Simulation summary

AlGa2As3 (P3m1, no. 156) by r²SCAN → density 4.750 g/cm3, average nearest-neighbor distance 2.454 Å, cell parameter a 4.011 Å, c 19.63 Å, avg. NN distance at the As site (4 neighbors) 2.455 Å
Nb2O5 (Pmmn) by PBEsol → density 4.533 g/cm3, average nearest-neighbor distance 1.861 Å, cell parameter a 3.820 Å, b-axis lattice constant 12.89 Å, c 3.953 Å, shortest Nb nearest-neighbor distance 1.788 Å [experiment: Nb2O5 (phase not stated): density 4.6 g/cm³ (given as specific gravity)]
CuSn2O3 (P4/nmm, no. 129) by rev-vdW-DF2 → density 5.741 g/cm3, average nearest-neighbor distance 2.151 Å, cell parameter a 3.837 Å, c 13.71 Å, avg. NN distance at the Cu site (4 neighbors) 1.965 Å
ZnHgTe2 (P3m1, no. 156) by PBEsol → density 6.938 g/cm3, average nearest-neighbor distance 2.685 Å, cell parameter a 4.434 Å, c 7.325 Å, avg. NN distance at the Te site (4 neighbors) 2.729 Å
ZnSiN2 (P3m1, no. 156) by PBE → density 4.681 g/cm3, average nearest-neighbor distance 1.792 Å, cell parameter a 3.073 Å, c 5.271 Å, avg. NN distance at the Si site (4 neighbors) 1.834 Å
HfMo4N5 (C2/m) by PBEsol → density 10.16 g/cm3, average nearest-neighbor distance 2.107 Å, cell parameter a 10.36 Å, b-axis lattice constant 3.113 Å, c 7.275 Å, ∠(a, c) of the conventional cell 118.2 °
CO2 (P6222) by PBEsol → density 3.009 g/cm3, average nearest-neighbor distance 1.389 Å, cell parameter a 4.258 Å, c 4.641 Å, avg. NN distance at the C site (4 neighbors) 1.389 Å [experiment: CO2 (dry ice, Pa-3): density 1560 kg/m³]
pyrophanite (TiMnO3) by r²SCAN → density 4.646 g/cm3, average nearest-neighbor distance 1.927 Å, cell parameter a 5.123 Å, c 14.23 Å, avg. NN distance at the Ti site (6 neighbors) 1.989 Å [experiment: density 4.54 g/cm³ (298 K), a = 5.126 Å (ilmenite)]